First-principles data

HSE06 hybrid DFT run on HfO₂ (Pca2₁), Er_Hf finished: shortest Er–O bond length, q = +1 = 2.11 Å, off-center displacement of Er (charge state +1) = 0.25 Å, shortest Er–O bond length, q = -1 = 2.15 Å, off-center displacement of Er (charge state -1) = 0.04 Å